DFT results

formula, space group, case, theory, remark, defect formation energy at the valence band maximum (q = +3) [eV], defect formation energy at the valence band maximum (q = +2) [eV], defect formation energy at the valence band maximum (q = +1) [eV], defect formation energy at the valence band maximum (q = -1) [eV], defect formation energy at the valence band maximum (q = -2) [eV], defect formation energy at the valence band maximum (q = -3) [eV]
bismuth dioxide, C2/c, "v_Bi, 4e site (0, 0.23, 0.25), in equilibrium with the decomposition products of the host", r2SCAN with HSE06 band edges, further charges may be stable, 0.66, 1.62, 2.97, 5.99, 7.52, 8.65